Computed values

compound	symmetry	case	theory	result
Cs₂Bi₄Se₇ (311̄) surface	P2₁/m	-	r²SCAN	surface energy 0.25 J/m2
Y15VSe16S16	P1	-	r²SCAN	density 4.50 g/cm³; energy above competing phases 13 meV/atom; cohesive energy 5.09 eV/atom
Pd5Ag2Sn	I4/mmm	(112) surface	r²SCAN	surface energy 1.44 J/m2
Ca₂InN	Cmcm	-	r²SCAN+rVV10	bulk modulus 50 GPa
PbSn(BO₃)₂	R3̄	-	HSE	theoretical band gap 4.90 eV
CuAl₇Ti₈N₁₆ (103̄) surface	P1̄	-	GGA-PBEsol	work function 3.10 eV
Ca₇Sc₁₆VSe₃₂	C2/m	-	HSEsol	formation energy -2.00 eV/atom
PdGe64	R-3m	(02-21) surface	r²SCAN	work function 4.89 eV